First-principles data

Calculations on gaseous SiF3(iPr-amd) (name: (N,N'-diisopropylacetamidinato)trifluorosilane) with binary-encounter-Bethe (BEB) theory on G0W0 levels//ωB97X-D3(BJ) (remark: this method missed its lab check) yield a maximum total EI cross section of 31.1 Å².
Calculations on the B–F complex (B_{Ga}–F_{i}) in hexagonal GaN (charge 0, spin 1/2, about Cs symmetry, nucleus: F with 1 B at 1.38 Å, part of the defect, 2.0 Å from the atom with the most spin) with HSE06 hybrid DFT yield an atomic spin population (Voronoi partitioning) of 0.061 electrons, a N_s↑ − N_s↓ in the atom's PAW sphere of 0.010 electrons and a spin-up minus spin-down p occupation in the atom's PAW sphere of 0.044 electrons.
Calculations on the etch step *TaOF + *F → TaOF2(g) (the Ta is an adatom, and takes F from the terrace) on Ta(110) with 0.8×10¹⁴ F/cm² on its terrace (1.23 nm² slab cell) with RPBE//r2SCAN+rVV10 (remark: not checked against measurements; its electronic state is in doubt; the product is barely a minimum) yield a surface reaction energy before product desorption of 0.68 eV.
With r2SCAN meta-GGA, we obtain for a Zn atom (bonded to 4 O; 2.90 Å from the defect) at an O vacancy holding one H (charge -1; as H on metal; the missing O was bonded to 1 In, 1 Ga and 1 Zn; nearest metals Ga at 1.7 Å, Zn at 1.7 Å, In at 2.4 Å, Ga at 2.6 Å and In at 2.9 Å) in glassy InGaZnO4 (remark: not checked against measurements; a learned potential made the glass; it may ionize in a larger cell; metals trap two of the electrons, and in HSE06 such forms are almost never as stable as charge +1; without the cell's charged background, about 0.2 eV higher per unit of positive charge; with the core hole its sign may differ) an initial-state contribution to the Zn 1s binding energy shift from the average over Zn atoms in the defect-free film of -0.07 eV and a change in the atom's initial-state Zn 1s binding energy on introducing the defect of -0.07 eV.
Calculations on F on O's site next to Mg on Al's site in θ-Al2O3 in C2/m (charge +1, spin 1/2, on the O site with 3 Al at a mean 1.83 Å and the Al site with 6 O at a mean 1.93 Å, about C1 symmetry, nucleus: O with 2 Al at 1.73 Å and 1 Mg at 1.93 Å, 2.82 Å from the atom with the most spin) with HSE06 hybrid DFT (remark: HSE06, which gave the structure, may spread the hole too far) yield a smallest-magnitude principal value of the ¹⁷O hyperfine tensor of 0.60 MHz, a principal component of A(¹⁷O) with the second-largest magnitude of 0.68 MHz, a ¹⁷O principal hyperfine coupling constant (largest in magnitude) of -15.0 MHz and a core spin-polarisation contribution to A_iso(¹⁷O) of 4.08 MHz.
With LAK on r2SCAN geometries, we obtain for an O atom (bonded to 3 In; 3.17 Å from the defect) at interstitial H (charge -1; as a hydroxyl; nearest metals In at 2.6 Å, In at 2.7 Å, In at 2.7 Å, In at 2.9 Å and In at 2.9 Å) in glassy In2O3 (remark: such values missed their lab check; a learned potential made the glass; metals trap two of the electrons, and in HSE06 such forms are almost never as stable as charge +1; includes a lasting rearrangement of the glass) a ¹⁷O quadrupolar coupling constant C_Q of 3.87 MHz.
With r2SCAN+rVV10 with HSE06 band edges, we obtain for P in an interstitial position (P_{i}) in rhombohedral Bi2Se3 in R-3m (under the most favourable growth conditions for the dopant, Δμ_P = 0 eV relative to the elemental phase) (remark: a lower state may be missing; not checked against measurements) a formation energy ΔE_f with the Fermi level at the center of the bandgap of 1.51 eV.
Calculations on V on C's site in 3C-SiC in F-43m (charge +1, 2 unpaired electrons, V relaxed off the site, like an interstitial beside a vacancy, no free-carrier scattering, 1e20 defects/cm³) with PBEsol (partly with r2SCAN force constants) + T-matrix and Boltzmann transport (remark: the same calculation in r2SCAN missed its lab check on dopants that give free carriers; the defect's scattering is probably a little low; leaves out scattering by the defect's spin or reorientation; may not be converged in the phonon mesh; sensitive to a small gap between the defect's levels) yield a loss of lattice thermal conductivity (LTC) at 300 K of 70 % and a thermal resistivity increment ΔW (300 K) of 4.8 m K/kW.